First-principles data

harmonic transition-state theory on optB88-vdW//rev-vdW-DF2 run on decomposition of adsorbed Rh(acac)3 to adsorbed Rh(acac)2 and adsorbed acetylacetonate on the rhodium (111) surface precovered with 23.5 boron atoms per square nanometer, 1.57 nm² cell, acac: acetylacetonate (remark: the same calculation in rev-vdW-DF2 missed its lab check on clean surfaces' barriers; the layer has a lower arrangement that the search missed; the surface itself rearranges; the search may have missed a lower arrangement of the layer; DFT didn't follow the whole path; may be too fast, as any rise to the separated fragments isn't counted) finished: log10 of the reaction probability per collision from the gas (300 °C) = -0.2
harmonic transition-state theory on RPBE//rev-vdW-DF2 run on surface reaction MoF6* → MoF5* + F* on silicon-terminated tetragonal MoSi2(112) precovered with 3.2 N(CH3)2/nm², slab cell with a surface area of 1.24 nm² (remark: any barrier to entering the layer is left out; the saddle is mainly another motion than the bond's breaking; may be too fast, as any rise to the separated fragments isn't counted) finished: log10 of the reaction probability per collision from the gas (300 °C, if the layer doesn't block it) = 0.0
harmonic transition-state theory on r2SCAN+rVV10//rev-vdW-DF2 run on MoCl4* → MoCl3* + Cl* elementary reaction on Si-terminated Mo3Si ((110) facet) with an Cl precoverage of 7.4 per nm², slab cell with a surface area of 1.35 nm² (remark: the same calculation in rev-vdW-DF2 missed its lab check on clean surfaces' barriers; the layer rearranges into a higher form than its reference, and a lower one may exist; any barrier to entering the layer is left out; may be too fast, as any rise to the separated fragments isn't counted) finished: log10 of the reaction probability per collision from the gas (300 °C, if the layer doesn't block it) = -6.8
harmonic transition-state theory on rev-vdW-DF2 run on the reaction Ni(PF3)4* → Ni(PF3)3* + PF3* on Al/Ni-terminated NiAl(110) precovered with 4.9 Al(CH3) per nm², 1.64 nm² cell (remark: this method missed its lab check on clean surfaces' barriers; any barrier to entering the layer is left out; only an estimate, as no saddle converged) finished: log10 of the reaction probability per collision from the gas (300 °C, if the layer doesn't block it) = -6.3